SevenNet-l3i5 (machine-learned potential) gives hexagonal tungsten disilicide (space group P6$_{2}$22) (+1.6% biaxial strain in the (0001) plane) a lowest optical phonon frequency at Γ (imaginary shown as negative) of 87.27 cm^-1.

r²SCAN+D3(BJ) gives Zr$_{2}$Se$_{3}$Te (space group Cm) a lattice parameter a of 14.38 Å, a lattice constant b of 3.834 Å, a c-axis lattice parameter of 6.642 Å, a density of 5.590 g/cc, a mean nearest-neighbour distance of 2.718 Å and an interaxial angle β in the conventional cell of 117.4 deg.

HSE06 gives SnZrPb$_{2}$O$_{6}$ (space group P4mm) a calculated E$_{gap}$ of 3.5 eV.

LDA gives FeNi$_{3}$ (space group Pmmn) (remark: doubtful: it includes the strain energy of another functional's geometry) a ΔH$_{f}$ of 0.0 eV atom⁻¹.